Computed values

Lu2AgP2O (space group C2/m) by PBEsol => Debye temperature ΘD from the average sound velocity 277.6 K
BaIrGeO₆ (space group P312, trigonal) by mBEEF (remark: not the ground state) => DOS within ~0.2 eV of EF 0.323 states/eV per atom, spin polarisation of the electronic states near the Fermi level 60.49 %, maximum spin magnetic moment on a single atom 1.383 Bohr magnetons